{"compound": "the gas-phase dissociative electron attachment e⁻ + IF4 → IF3⁻ + F", "method": "r2SCAN-D4//ωB97X-D3(BJ)", "remark": "not checked against measurements", "thermochemical onset at 0 K [eV]": -0.52}
{"compound": "gas-phase dissociative electron attachment e⁻ + MnCp(NH2) → Mn(NH2) + Cp⁻", "method": "PBE0-D3(BJ)//ωB97X-D3(BJ)", "remark": "not checked against measurements; a ground state's spin is unsure", "thermochemical onset at 0 K [eV]": 1.58}
{"compound": "gas-phase dissociative ionization e⁻ + Mo(tBu)Cl5 → Mo(tBu)Cl4⁺ (as loosely held pieces) + Cl + 2 e⁻", "method": "ωB97M-V//ωB97X-D3(BJ)", "remark": "not checked against measurements; far from the other functionals; the neutral has a lower form", "thermochemical onset at 0 K [eV]": 8.00}
{"compound": "gas-phase ion-pair formation e⁻ + iPr → C3H6⁺ + H⁻ + e⁻", "system": "parent molecule: isopropyl radical", "method": "B2GP-PLYP-D3(BJ)//ωB97X-D3(BJ)", "remark": "not checked against measurements", "thermochemical onset at 0 K [eV]": 10.50}